compound; space group; system; method; remark; result; experiment
tetragonal barium titanium oxide; P4mm; +3.6% shear strain between [100] and [001]; DFT (PBEsol); -; calculated band-gap energy 1.96 eV; unstrained BaTiO3 (perovskite, P4mm): band gap = 3.3 eV (approximate)
lead zirconium oxide (Pb2Zr3O8); C2/m; +1.5% biaxial strain in the (010) plane; hybrid DFT (HSE06); -; "distance from oxygen to the furthest atom in its first coordination sphere 2.308 Å; out-of-plane strain ε⊥ for the (010) orientation -0.650 %"; -
magnesium rhodium cobalt carbide (MgRh2CoC); P4/mmm; -; RPA@PBEsol; doubtful: it includes the strain energy of another functional's geometry; E_f -0.17 eV atom⁻¹; -
potassium cadmium titanium oxide (K2CdTiO4); I-4; -; DFT (PBEsol); -; "C33 38.22 GPa; C44 23.42 GPa; ν_VRH 0.370; vL (polycrystal) 4.089 km s⁻¹; transverse sound velocity vt of the polycrystalline aggregate 1.859 km s⁻¹; θD^el 241.2 K"; -